Simulation summary

We ran HSE06 on MgNiAl6V8O32 (space group R3) and found that its computed band-gap energy is 2.40 eV.

When Hf3ZrSi2 (space group Cmmm) is calculated with r2SCAN, the average volume per atom is 18.7 A^3/atom.

When CuCl2 (space group Pnnm) is calculated with HSE06+D3, the E_form is -0.72 eV/atom. When CuCl2 (C2/m) is measured, the formation enthalpy is -220.1 kJ/mol (298 K).

We ran r2SCAN on WMn4Ni8Hg8 (space group P4/m) and found that its compression modulus is 58 GPa.

We ran HSE06 on Ca2Pt(OH)2S2 (space group C2/m) and found that its computed band-gap energy is 2.30 eV.

When Rb3MgScHfO6 (space group P-6c2) is calculated with r2SCAN+rVV10, the compression modulus is 106 GPa.

When CaTeO4 (calcium tellurate) (space group P2/c) is calculated with r2SCAN, the ρ is 4.88 g cm⁻³, the signed distance to the hull of all other phases (positive above) is 30 meV per atom and the atomisation energy per atom is 4.55 eV/atom.

We ran r2SCAN+rVV10 on the (100) surface of Sr2CdWO6 (space group P21/c) (remark: perhaps lowered by a distortion) and found that its specific surface energy is 1.19 J/m2.

We ran HSE06 on CoBe4Al (space group F-43m) and found that its computed smallest direct gap is 0.97 eV.

When K2HgSnS4 (space group I-42m) (compare: mixture) is calculated with PBEsol against the same mixture relaxed again, the E(compound) − E(competing-phase mixture) in PBEsol is -3 meV per atom.

We ran r2SCAN+rVV10 on EuCd7Zn8Te8Se8 (space group R3m) and found that its ρ is 5.60 g cm⁻³, its signed distance to the hull of all other phases (positive above) is 71 meV per atom and its atomisation energy per atom is 2.79 eV/atom.

When MnSc2Mo2O12 (space group Pbcn) is calculated with r2SCAN, the ρ is 3.00 g cm⁻³, the signed distance to the hull of all other phases (positive above) is 73 meV per atom and the atomisation energy per atom is 5.78 eV/atom.

When ZnBe4Se5 (space group I-4) is calculated with r2SCAN+rVV10, the ρ is 4.57 g cm⁻³, the signed distance to the hull of all other phases (positive above) is 9 meV per atom and the atomisation energy per atom is 3.98 eV/atom.

We ran r2SCAN+rVV10 on CaMnSi (space group P4/nmm) and found that its total magnetic moment per atom is 0.00 Bohr magnetons per atom.

When Ba12In3O4 (space group Im-3) is calculated with r2SCAN+rVV10, the ρ is 5.19 g cm⁻³, the signed distance to the hull of all other phases (positive above) is 20 meV per atom, the atomisation energy per atom is 3.84 eV/atom and the total density of states (TDOS) at EF is 0.55 per eV per atom.

We ran r2SCAN on Ge3Se4 (space group C2/m) and found that its rigidity modulus is 24 GPa and its tensile modulus is 62 GPa.

We ran r2SCAN+rVV10 on Ba3ZnGa (space group Cmcm) and found that its total magnetic moment per atom is 0.00 Bohr magnetons per atom.

We ran r2SCAN on LaGdO3 (space group P3m1) and found that its ρ is 7.46 g cm⁻³, its signed distance to the hull of all other phases (positive above) is 31 meV per atom and its atomisation energy per atom is 6.96 eV/atom.

When Sc17RuMo3O36 (space group P1) is calculated with r2SCAN, the ρ is 4.46 g cm⁻³ and the atomisation energy per atom is 6.74 eV/atom.

We ran PBEsol on Ti3VC3N (space group I4_132) and found that its rigidity modulus is 213 GPa and its tensile modulus is 513 GPa.

When eta-Ti4Ni2N is calculated with r2SCAN, the average surface energy of the equilibrium crystal shape is 2.57 J/m2, the particle flatness (Wulff model) is 1, the elongation of the Wulff shape is 1, the equilibrium morphology sphericity is 0.98 and the energy of formation of a 5 nm nanocrystal is -0.644 eV/atom.

When Ce4AlSi3O16 (space group P-4m2) is calculated with r2SCAN, the compression modulus is 162 GPa.

When KTeOF5 (space group P4/nmm) is calculated with r2SCAN+rVV10, the EST(h⁺) is 1.40 eV and the depth of the hole polaron level is 3.06 eV.

We ran r2SCAN on SrLaZnSbO6 (space group P2_1) and found that its total magnetic moment per atom is 0.00 Bohr magnetons per atom.

When ZnAlBO4 (space group Pnma) is calculated with r2SCAN, the ρ is 4.52 g cm⁻³, the signed distance to the hull of all other phases (positive above) is 42 meV per atom and the atomisation energy per atom is 5.82 eV/atom.

We ran DD-RSH-CAM with spin-orbit coupling on CaMgSe2 (space group R-3m) and found that its computed band-gap energy is 3.77 eV.

When Ca3IrO6 (space group R-3) is calculated with r2SCAN, the average volume per atom is 13.8 A^3/atom.

When Chevrel-phase NdMo6S8 (11-20) is calculated with r2SCAN, the r²SCAN adsorption energy E_ads of molecularly adsorbed H2 is -0.35 eV.

We ran HSE06 on Rb2Cu2TeS (space group P2_1/m) and found that its computed smallest direct gap is 2.68 eV.

We ran HSE06 on AcBO3 (space group Pnma) and found that its computed band-gap energy is 6.65 eV.

When Ni7O8 (space group Fm-3m) is calculated with r2SCAN+U, the rigidity modulus is 99 GPa and the tensile modulus is 252 GPa.

When Ta6Au5C4 (space group P-3m1) is calculated with r2SCAN, the average volume per atom is 14.6 A^3/atom.